First-principles data

intermetallic HfNiCuIn [No. 216]
functional: HSE06
K0: 142 GPa

YZrNi4Al2 [P-6m2]
functional: PET-OMat-S (machine-learned potential)
E_form: -0.61 eV per atom

intermetallic Sr2AuGa3 [No. 187]
functional: r2SCAN
volume per atom: 25.5 Å3/atom

Ba3CaTe4 [Cmmm]
functional: PET-OMAD-S (machine-learned potential)
wavenumber of the lowest-lying optical phonon at the Brillouin zone centre (negative if imaginary): 41.81 cm^-1
orientation-averaged phonon thermal conductivity at room temperature: 3.040 W m⁻¹ K⁻¹
mean phonon thermal conductivity κph at room temperature, excluding phonon-isotope scattering: 3.065 W m⁻¹ K⁻¹